DFT results

ωB97M-V//ωB97X-D3(BJ) gives the product complex of the gas-phase ligand exchange Co(acac)2 + SiH2Cl2 → Co(acac)Cl + SiH2ClOC(CH3)(CHC(CH3)(O)) (quartet; acac: acetylacetonate) (remark: not checked against measurements) a ΔH(298 K) relative to separated reactants of -52.7 kJ mol⁻¹.

rev-vdW-DF2 predicts that SiH3CH3* → SiH2CH3* + H* on NiSi(111) (Ni/Si-terminated) with 1.3 nm⁻² of preadsorbed N,N'-diisopropylacetamidinate (1.54 nm² cell, iPr-amd: N,N'-diisopropylacetamidinate) (remark: not checked against measurements; an adsorbed state may be short-lived) has a reaction energy with each species adsorbed separately of -0.94 eV.

rev-vdW-DF2 predicts that the reaction Rh(EtCp)(cod)* → Rh(cyclo[C(CHCH3)CHCHCHCH])(cod)* + H* on Rh(211) precovered with 1.1 (EtCp) per nm² (1.78 nm² cell, cod: 1,5-cyclooctadiene) has a C-H bond length in the transition state (breaking bond) of 1.56 Å, a TS imaginary mode frequency with a frozen slab (absolute value) of 786 cm-1, a Bader charge on the adsorbate in the transition state (net) of -0.34 e and a ΔE_ZPE‡ for the forward reaction of -0.20 eV.

optB86b-vdW on r²SCAN geometries gives the W_i defect in HfB2 (#191) (remark: not checked against measurements; may not be converged with the cell's size; it pushes an atom of B off its site) a solution energy of W relative to bulk W of 13.39 eV.